formula; space group; theory; volumetric mass density [g/cm^3]; average nearest-neighbor distance ⟨dNN⟩ [Å]; a [Å]; lattice parameter b [Å]; c-axis lattice parameter [Å]; β (conventional cell) [°]
monoclinic ordered In₀.₄Ga₀.₄Al₀.₂Sb₀.₂As₀.₈; Cm; GGA-PBE; 5.002; 2.543; 14.11; 4.251; 10.38; 119.3